Calculated properties

Sn2Si3C4Ge in R3m, at 4.5 GPa | optB88-vdW | density of states within about 0.2 eV of the Fermi level 0.186 states/eV per atom
WZrSSe3 in P3m1 | SCAN (remark: doubtful) | density of states within about 0.2 eV of the Fermi level 0.200 states/eV per atom
LaCoO2S in Pmm2 | PBEsol | density of states within about 0.2 eV of the Fermi level 0.594 states/eV per atom | spin polarisation near the Fermi level -16.59 % | largest spin moment on one atom 0.343 μB
intermetallic AgAl3 in P4/mmm | SCAN | density of states within about 0.2 eV of the Fermi level 0.306 states/eV per atom
hcp Ag in P63/mmc | optB86b-vdW | density of states within about 0.2 eV of the Fermi level 0.286 states/eV per atom | mean Fermi velocity 13.26 10⁵ m/s
Sc2AgTiN4 (scandium silver titanium nitride) in P-6m2, -0.5% biaxial strain in the (0001) plane | SCAN | density of states within about 0.2 eV of the Fermi level 0.151 states/eV per atom
cubic niobium mononitride | TPSS | density of states within about 0.2 eV of the Fermi level 0.432 states/eV per atom | mean Fermi velocity 8.923 10⁵ m/s
TaSi3C3Sn in P3m1 | PBEsol | density of states within about 0.2 eV of the Fermi level 0.501 states/eV per atom
WMoBi2I2 (tungsten molybdenum bismuth iodide) in P-6m2 | rev-vdW-DF2 | density of states within about 0.2 eV of the Fermi level 1.036 states/eV per atom
thulium nickel borocarbide in I4/mmm, +3% shear strain between [001] and [100] | PBE | density of states within about 0.2 eV of the Fermi level 1.359 states/eV per atom | spin polarisation near the Fermi level -77.92 % | largest spin moment on one atom 1.422 μB | energy relative to the unstrained cell 1.875 meV/atom | shear stress 1.851 GPa
Zr3N2 in R-3c, -1% biaxial strain in the (10-10) plane | PBE | density of states within about 0.2 eV of the Fermi level 0.407 states/eV per atom
intermetallic CoNi6Cu in P4/mmm, -1.6% uniaxial strain along [001] | optB88-vdW | density of states within about 0.2 eV of the Fermi level 1.178 states/eV per atom | spin polarisation near the Fermi level -70.90 % | largest spin moment on one atom 1.661 μB